Task: estimate the PBE result for CoNiAl₂ in Pmm2, orthorhombic (+0.5% uniaxial strain along [001]).
Answer: distance from Al to its farthest first-shell neighbor 2.793 Å and mean strain normal to the load axis -0.148 %

Q: What does PBE give for MnAl6 in Cmcm (+2.25% biaxial strain in the (001) plane)?
A: The distance from Al to its farthest first-shell neighbor is 3.047 Å and the lattice strain Δd/d0 of the (001) planes is -1.549 %.

Q: What does r²SCAN give for ordered In₀.₅Ga₀.₂₅Al₀.₂₅Sb in Pmm2, orthorhombic (-3% uniaxial strain along [010])?
A: The distance from Al to its farthest first-shell neighbor is 2.690 Å and the mean strain normal to the load axis is 0.750 %.

Q: What does rev-vdW-DF2 give for AlB₃N₄ in Pm, monoclinic (-2% uniaxial strain along [100])?
A: The distance from Al to its farthest first-shell neighbor is 1.944 Å and the mean strain normal to the load axis is 0.187 %.

Q: What does PBE give for Sr₃Hf₃Al₁₆ in C2/m, monoclinic (-1% biaxial strain in the (001) plane)?
A: The distance from Al to its farthest first-shell neighbor is 3.342 Å and the lattice strain Δd/d0 of the (001) planes is 1.271 %.

Q: What does PBEsol give for Sb₂TiAlO₆ in Pmm2, orthorhombic?
A: The distance from Al to its farthest first-shell neighbor is 1.927 Å.

Q: What does PBEsol give for ordered Ga₀.₇₅Al₀.₂₅N in Amm2, orthorhombic?
A: The distance from Al to its farthest first-shell neighbor is 1.907 Å.

Task: estimate the PBEsol result for ordered Ga₀.₂Al₀.₈Sb in Imm2, orthorhombic (-0.75% biaxial strain in the (010) plane).
Answer: distance from Al to its farthest first-shell neighbor 2.667 Å and lattice strain Δd/d0 of the (010) planes 0.500 %

Q: What does r²SCAN give for In2GaAl2Sb5 in Cm (-4.5% biaxial strain in the (001) plane)?
A: The distance from Al to its farthest first-shell neighbor is 2.652 Å and the lattice strain Δd/d0 of the (001) planes is 3.773 %.

Task: estimate the PBE result for AlB₇N₈ in Cm, monoclinic (+2% biaxial strain in the (001) plane).
Answer: distance from Al to its farthest first-shell neighbor 1.830 Å and lattice strain Δd/d0 of the (001) planes -0.580 %

Task: estimate the PBE result for ScGa2AlN4 in Pm (+2% uniaxial strain along [010]).
Answer: distance from Al to its farthest first-shell neighbor 1.966 Å and mean strain normal to the load axis -0.540 %

Q: What does r²SCAN give for Ba₃Al₂Si₂ in Immm, orthorhombic (-1% biaxial strain in the (001) plane)?
A: The distance from Al to its farthest first-shell neighbor is 2.615 Å and the lattice strain Δd/d0 of the (001) planes is 0.670 %.

Task: estimate the PBEsol result for Bi2Al4O9 in Pbam (+1% biaxial strain in the (001) plane).
Answer: distance from Al to its farthest first-shell neighbor 1.960 Å and lattice strain Δd/d0 of the (001) planes -0.491 %

Q: What does PBE give for CoAl (cobalt aluminide) in Pmm2, orthorhombic?
A: The distance from Al to its farthest first-shell neighbor is 3.070 Å.

Q: What does PBEsol give for InAl5Sb6 in C222?
A: The distance from Al to its farthest first-shell neighbor is 2.685 Å.

Task: estimate the PBE result for ordered Ga₀.₇₅Al₀.₂₅P₀.₅As₀.₅ in Amm2, orthorhombic (-2.4% uniaxial strain along [010]).
Answer: distance from Al to its farthest first-shell neighbor 2.442 Å and mean strain normal to the load axis 0.534 %